Calculated properties

monoclinic hafnium dioxide (#14), tantalum–zirconium complex (Ta_Hf–Zr_Hf), charge +1, atom: Ta with 7 O at 1.94 to 2.21 Å, part of the defect by r²SCAN ΔSCF (remark: such values missed their lab check, which had only other elements; the frozen core may make Ta's shifts 10 to 20% too large) → Ta 4f BE shift referenced to the tantalum-on-hafnium defect with charge +1 -0.02 eV, initial-state component of the Ta 4f XPS chemical shift, referenced to tantalum substituting for hafnium in the +1 charge state -0.02 eV, core-hole screening contribution to the Ta 4f binding-energy shift with respect to substitutional Ta_Hf with charge +1 0.00 eV
monoclinic ZrO2 (P21/c), Hf on Zr's site next to Ta on Zr's site, charge +1, atom: Ta with 7 O at 1.94 to 2.22 Å, part of the defect by PBEsol ΔSCF on r²SCAN geometries (remark: such values missed their lab check, which had only other elements; the frozen core may make Ta's shifts 10 to 20% too large) → Ta 4f BE shift referenced to the tantalum-on-zirconium defect with charge +1 -0.01 eV
HfZrO4 (Pc), Ta on Hf's site next to Y on Zr's site, polar orthorhombic phase, Hf and Zr in alternate (001) planes, charge 0, atom: Ta with 7 O at 1.93 to 2.26 Å, part of the defect by r²SCAN ΔSCF (remark: such values missed their lab check, which had only other elements; the frozen core may make Ta's shifts 10 to 20% too large) → Ta 4f BE shift referenced to the tantalum-on-hafnium defect with charge +1 -0.23 eV, initial-state component of the Ta 4f XPS chemical shift, referenced to tantalum substituting for hafnium in the +1 charge state -0.25 eV, core-hole screening contribution to the Ta 4f binding-energy shift with respect to substitutional Ta_Hf with charge +1 0.02 eV